formula  method  remark  activation barrier from the separately adsorbed reactants [eV]
Langmuir–Hinshelwood step cyclo[C(CH₂CH₃)(O)CCHCHCHCH](a) + O(a) → cyclo[C(CH₂CH₃)(O)CCCHCHCH](a) + OH(a) over Mo(321)  RPBE//rev-vdW-DF2  -  1.30
surface reaction CHCHCHCCCHO* + O* ⟶ CHCHCHCCCO* + OH* on the Ru(10-11) slab  rev-vdW-DF2  this method missed its lab check  1.92